First-principles data

PBEsol run on TaNbN2 in Imm2 finished: direction-averaged hole mass mh (harmonic mean) = 0.160 m₀, GH = 259.8 GPa, aggregate Young's modulus Y (VRH) = 624.9 GPa, Voigt-Reuss-Hill Poisson ratio ν_VRH = 0.203, longitudinal sound velocity vl (polycrystalline) = 7.697 km/s
PBEsol run on Mg3Cd2ZnSe6 in P3m1, neutral Cd-site vacancy (site 2 of 2), 48-atom cell finished: calculated largest eigenvalue gap in the neighborhood of the Fermi level = 1.283 eV, calculated E_LUMO − E_HOMO = 0.000 eV
LDA run on 3R-GaSe, Na replacing Ga (site 1 of 2), 1 in 14 finished: calculated E_LUMO − E_HOMO = 0.105 eV
PBEsol run on CaCu6Sb4 in P3, neutral Sb-site vacancy (9-fold site), 33-atom cell, from the pure elements finished: energy of formation = 1.4 eV
MS0 run on AuAg4 (110) in I4/mmm, 8.1 Å film (remark: doubtful: it includes the strain energy of another functional's geometry) finished: surface formation energy = 1.0 J m⁻²
MACE-MPA-0 (machine-learned potential) run on Mg2B in P-3m1, Al replacing B, 1 in 18 finished: ΔE_sub = 1.8 eV
optPBE-vdW run on ordered Ga0.75Al0.25P0.625Sb0.375 in R3m finished: E_form = -0.3 eV per atom
LDA run on VMoC in P3m1, neutral vanadium-site vacancy, 27-atom cell, from the pure elements (remark: doubtful: it includes the strain energy of another functional's geometry) finished: energy of formation = 4.7 eV